DFT results

According to an optimally tuned hybrid (PBE-based), AgZnInTe3 (silver zinc indium telluride) (Cm) has a tuned percentage of short-range HF exchange of 30.0 % and a spread of the Wannier function used for tuning of 3.24 Å².

At the an optimally tuned hybrid (PBE-based) level, hexagonal perovskite Ba5Nb4O15 shows a tuned percentage of short-range HF exchange of 23.2 % and a spread of the Wannier function used for tuning of 1.47 Å².

According to an optimally tuned hybrid (PBE-based), Cu2HgGeSeS3 (Cm) has a tuned percentage of short-range HF exchange of 26.2 % and a spread of the Wannier function used for tuning of 0.69 Å².

According to an optimally tuned hybrid (PBE-based), SrBiSbO6 (P312) has a tuned percentage of short-range HF exchange of 22.9 % and a spread of the Wannier function used for tuning of 0.94 Å².

At the an optimally tuned hybrid (PBE-based) level, AsCdInS (R3m) shows a tuned percentage of short-range HF exchange of 27.0 % and a spread of the Wannier function used for tuning of 3.79 Å².

At the an optimally tuned hybrid (PBE-based) level, Cu2GeSSe2 (Cmc21) shows a tuned percentage of short-range HF exchange of 25.1 % and a spread of the Wannier function used for tuning of 4.07 Å².

At the an optimally tuned hybrid (PBE-based) level, SrZrO3 (Pnma) shows a tuned percentage of short-range HF exchange of 25.8 % and a spread of the Wannier function used for tuning of 1.24 Å².

According to an optimally tuned hybrid (PBE-based), SrO3 (strontium oxide) (Aea2) has a tuned percentage of short-range HF exchange of 41.4 % and a spread of the Wannier function used for tuning of 2.40 Å².

At the an optimally tuned hybrid (PBE-based) level, ZnBe2Se3 (zinc beryllium selenide) (Cc) shows a tuned percentage of short-range HF exchange of 36.4 % and a spread of the Wannier function used for tuning of 2.57 Å².

According to an optimally tuned hybrid (PBE-based), SrBi2O6 (strontium bismuth oxide) (P-31m) has a tuned percentage of short-range HF exchange of 19.8 % and a spread of the Wannier function used for tuning of 0.96 Å².

At the an optimally tuned hybrid (PBE-based) level, 2H-YCuO2 (P63/mmc) shows a tuned percentage of short-range HF exchange of 27.9 % and a spread of the Wannier function used for tuning of 1.23 Å².

At the an optimally tuned hybrid (PBE-based) level, K2NiF4-type Ba2O4Zr shows a tuned percentage of short-range HF exchange of 23.4 % and a spread of the Wannier function used for tuning of 1.64 Å².